According to the study of a defect (r²SCAN+rVV10, against HSE06's band edges), carbon on the nitrogen site in monoclinic Ca2ZnAsN in P21/m, monoclinic has a defect's formation energy in mid-gap, under the growth that favours it of 2.95 eV.
At the r²SCAN level, orthorhombic ZrTi in Pmma, orthorhombic shows an energy of formation of 0.05 eV per atom.
According to r²SCAN with spin-orbit coupling, orthorhombic CdSnAsP in I212121, orthorhombic has a split-off energy of the valence edge in r2SCAN of 0.202 eV, a spin splitting at the valence edge in r2SCAN of 0.000 meV, a linear coefficient of the valence edge's spin splitting in r2SCAN of 0.18 eV Å, a share of Rashba's pattern in the valence edge's spins in r2SCAN of 0.00 % and a share of the valence edge's spins on one axis in r2SCAN of 93 %.
At the band alignment (HSE06, as a correction to r²SCAN+rVV10) level, the (001) surface of Hg(SCN)2 in C2/m shows a limiting barrier from GaAs by HSE06 of 0.42 eV, a barrier for holes from GaAs by HSE06 at the most stable face of 1.48 eV and a barrier for electrons from GaAs by HSE06 at the most stable face of 0.42 eV.
According to r²SCAN, austenitic Ni2MnGa has a mean surface energy of the equilibrium shape of 1.676 J/m², a flatness of the equilibrium shape of 1, an elongation of the equilibrium shape of 1, a sphericity of the equilibrium shape of 0.92 and a formation energy of a 5 nm particle of -0.215 eV per atom.
At the r²SCAN level, cubic Y3GaO6 in Ia-3, cubic shows a net moment of 0.00 μB per atom.
At the HSE06+D3 level, rhombohedral Li2TiBr6 in R-3, rhombohedral shows a net moment of 0.00 μB per atom.
According to r²SCAN, the (111) surface of ZrZn2Ge2 in Cmcm has a surface energy of 1.09 J/m².
At the GGA-PBEsol level, the orthorhombic HfPtZn (130) surface in Cmcm, orthorhombic shows a surface energy of 1.76 J/m².
At the r²SCAN level, Zr4N5 in I4/m shows a volume of 13.1 Å³ per atom.
At the r²SCAN level, the orthorhombic Ba3AuIn (131) surface in Fmmm, orthorhombic shows an adsorption energy of H by r2SCAN of -0.85 eV, an adsorption energy of O by r2SCAN of -2.74 eV and an adsorption energy of H less that of O by r2SCAN of 1.89 eV.
At the r²SCAN level, monoclinic Lu2WO6 in P2/c, monoclinic (temperature: 1800, phases: crystal) shows a volume of the crystal at 1800 K, by ab initio dynamics of 12.63 Å³ per atom.
At the r²SCAN level, triclinic Y16Bi15CuO48 in P1, triclinic shows a theoretical band gap of 0.81 eV.
At the the study of doping limits (r²SCAN+rVV10, against HSE06's band edges) level, tetragonal PbSnTe2 in P4/mmm, tetragonal shows a p-type doping limit above the valence-band top of -0.83 eV and a n-type doping limit below the conduction-band bottom of 0.38 eV.
According to HSE, K3BiCd2O6 in C2/m has a theoretical band gap of 2.54 eV.
According to r²SCAN, the orthorhombic Ru2Ge (001) surface in Pnma, orthorhombic has a work function of 4.61 eV.